Simulation summary

When a Cl atom (bonded to Si; one of 3 alike) of intact adsorbed Si2Cl6 on amorphous HfO2 with 6.7 OH per nm² (coverage 0.84 per nm²) is calculated with HSE06 ΔSCF on r2SCAN+rVV10 geometries (remark: not checked against measurements; one small patch, and a learned potential made the glass; at best metastable, as a reacted form is lower), the E_B(Cl 2p3/2) − E_B(Cl 2p3/2, Cl bonded to Si in Si2Cl6 gas) is -2.58 eV.